Calculations on the band of the O-H stretch of OH bonded to Si (the lower in wavenumber of 2 such; one mode per cell) at the reacting site after the step O-Hf(C5H5)(NMe2)2* → O-HfH(C5H5)(NMe2)* + MeN=CH2 (earlier: HfCp(NMe2)3 binds at O-H and loses NMe2 as HNMe2) on (101)-oriented alpha-cristobalite SiO2 with 4.9 Q3 Si-OH surface sites per nm² (1.6 nm² per periodic cell) with PBEsol (remark: the product may have lower forms) yield a mean length of the stretching bonds of 0.992 Å. With vdW-DF2, we obtain for Br adatom on a bare Co(0001) slab (1.19 adsorbates per nm²) (remark: the same calculation in r2SCAN+rVV10 missed its lab check) an adsorption energy (negative if bound) of -2.87 eV and an adsorption energy (against half a free Br2 molecule) of -1.82 eV. Calculations on electron-impact dissociative attachment of OsBr4 gas forming OsBr3 and Br⁻ with r2SCAN-D4//ωB97X-D3(BJ) (remark: not checked against measurements; a ground state's spin is unsure) yield a thermochemical threshold energy at 0 K of -0.58 eV. Calculations on the Si(OH)3-OSiF3 cluster model of SiO2 at the second transition state of silicon–oxygen bond scission by OH⁻ in aqueous medium (3 further explicit waters, etchant at 1 mol/L, associative path; at this point: Si-O breaks) with ωB97M-V/SMD//B3LYP-D4 yield a Si-O Wiberg bond order (bond to the leaving group) of 0.22, an intrinsic atomic orbital charge on the central Si of 1.90 e and an intrinsic atomic orbital charge on the leaving O of -1.06 e.